r²SCAN predicts that a (111)-oriented surface of C15 GdRh2 (terminated by half a layer of Rh, with Gd beneath) has an azimuthally averaged tensile surface stress of 2.7 N/m.
r2SCAN+U gives a (111)-oriented surface of orthorhombic TaWO4 in Cmmm, orthorhombic (terminated by 2 O, with TaW beneath) an azimuthally averaged tensile surface stress of 1.4 N/m.
r²SCAN gives a (001)-oriented surface of orthorhombic trinickel boride in Pnma, orthorhombic (B-terminated, with Ni beneath) an azimuthally averaged tensile surface stress of 1.5 N/m.
r2SCAN+rVV10 gives the (100) surface of C6H8CdI2N4 in C2/c (ending in H over C) an azimuthally averaged tensile surface stress of 0.0 N/m.
r²SCAN predicts that the (10-10) surface of Zr3RhPd2Al3 in P-62m (ending in Zr over Pd) has an azimuthally averaged tensile surface stress of 1.1 N/m.
r²SCAN predicts that the (10-1) surface of NbAs2 in C2/m (ending in As over As and Nb) has an azimuthally averaged tensile surface stress of 1.7 N/m.
r²SCAN gives a (001)-oriented surface of tetragonal Ba3AlO5 in I4/mcm, tetragonal (terminated by half a layer of Ba2O, with 2 O beneath) an azimuthally averaged tensile surface stress of 0.6 N/m.
r2SCAN+rVV10 predicts that the (130) surface of HfS3 in Cmcm (ending in S over S and HfS) has an azimuthally averaged tensile surface stress of 0.4 N/m.
r²SCAN predicts that a (110)-oriented surface of orthorhombic cobalt sulfarsenide in Pmn21, orthorhombic (AsS-terminated, with 2 Co beneath) has an azimuthally averaged tensile surface stress of 0.1 N/m.
r²SCAN gives the (0001) surface of ZrNb3C4 in R-3m (ending in half a plane of Nb over C, Nb, C and Zr) an azimuthally averaged tensile surface stress of 0.2 N/m.
r²SCAN gives a (111)-oriented surface of beta-ruthenium tetraphosphide (P-terminated, with P and Ru beneath) an azimuthally averaged tensile surface stress of 0.4 N/m.
r2SCAN+U gives the (001) surface of Ba3V2O7 in I4/mmm (ending in BaO over VO2) (remark: The ionisation energy lies outside the usual range, so it may be wrong) an azimuthally averaged tensile surface stress of 0.8 N/m.
r²SCAN predicts that a (100)-oriented surface of monoclinic Ca2ZnAsN in P21/m, monoclinic (CaN-terminated, with Ca beneath) has an azimuthally averaged tensile surface stress of 1.4 N/m.
r²SCAN predicts that a (0001)-oriented surface of rhombohedral MnCo2Al4 in R-3m, rhombohedral (Al-terminated, with Co beneath) has an azimuthally averaged tensile surface stress of 1.2 N/m.
r²SCAN predicts that a (110)-oriented surface of B2 TiIr (TiIr-terminated, with TiIr beneath) has an azimuthally averaged tensile surface stress of 5.1 N/m.
r²SCAN gives a (100)-oriented surface of cubic niobium carbide (NbC-terminated, with NbC beneath) an azimuthally averaged tensile surface stress of 2.7 N/m.
r2SCAN+U gives a (010)-oriented surface of manganese metasilicate clinopyroxene (MnO2-terminated, with Mn beneath) an azimuthally averaged tensile surface stress of 1.5 N/m.
r2SCAN+rVV10 predicts that a (110)-oriented surface of orthorhombic HgSnSe in Cmme, orthorhombic (terminated by half a layer of SnSe, with Hg beneath) has an azimuthally averaged tensile surface stress of 0.3 N/m.
r²SCAN predicts that a (013)-oriented surface of orthorhombic Ta3Mo5 in Immm, orthorhombic (terminated by half a layer of Ta, with Ta and Mo beneath) has an azimuthally averaged tensile surface stress of 2.1 N/m.
r²SCAN gives a (001)-oriented surface of orthorhombic YPdSi in Pmmn, orthorhombic (Pd-terminated, with Si and Y beneath) an azimuthally averaged tensile surface stress of 1.8 N/m.
r²SCAN predicts that a (100)-oriented surface of monoclinic In2GeS4 in C2/m, monoclinic (terminated by half a layer of Ge, with S beneath) has an azimuthally averaged tensile surface stress of 0.2 N/m.
r²SCAN predicts that a (131)-oriented surface of h-TiAl2 (TiAl2-terminated, with TiAl2 beneath) has an azimuthally averaged tensile surface stress of 2.1 N/m.
r²SCAN predicts that a (100)-oriented surface of orthorhombic Y7Pd2Se2 in Imm2, orthorhombic (Y7Pd2Se2-terminated, with Y7Pd2Se2 beneath) has an azimuthally averaged tensile surface stress of 1.4 N/m.
r2SCAN+rVV10 gives a (120)-oriented surface of smirnite (Bi2O2(TeO3)) (Te-terminated, with BiO beneath) an azimuthally averaged tensile surface stress of -0.3 N/m.
r²SCAN gives the (10-11) surface of YMn6Ge6 in P6/mmm (ending in half a plane of Y over Ge) an azimuthally averaged tensile surface stress of 0.1 N/m.
r2SCAN+rVV10 predicts that a (001)-oriented surface of monoclinic BaPd2SnBi in P21/m, monoclinic (terminated by half a layer of Bi, with Pd beneath) has an azimuthally averaged tensile surface stress of 1.3 N/m.
r²SCAN predicts that a (110)-oriented surface of cubic UNi4Sn in F-43m, cubic (terminated by half a layer of Ni, with UNi2Sn beneath) has an azimuthally averaged tensile surface stress of 2.8 N/m.
r²SCAN predicts that a (110)-oriented surface of tetragonal Th3Si2 in P4/mbm, tetragonal (terminated by half a layer of Th, with Th beneath) has an azimuthally averaged tensile surface stress of 1.6 N/m.
r²SCAN predicts that a (010)-oriented surface of orthorhombic Rb4Mg3H10 in Cmce, orthorhombic (RbH-terminated, with Mg beneath) has an azimuthally averaged tensile surface stress of 0.1 N/m.
r²SCAN gives a (111)-oriented surface of cubic WMo3 in Fm-3m, cubic (terminated by half a layer of Mo, with Mo and W beneath) an azimuthally averaged tensile surface stress of 2.3 N/m.
r2SCAN+rVV10 gives a (20-1)-oriented surface of monoclinic Ba2Sb2O2Se3 in C2/m, monoclinic (Se-terminated, with Sb beneath) an azimuthally averaged tensile surface stress of 0.0 N/m.
r²SCAN predicts that a (10-10)-oriented surface of hexagonal GdZnIn in P63/mmc, hexagonal (terminated by half a layer of Gd, with ZnIn beneath) has an azimuthally averaged tensile surface stress of 0.7 N/m.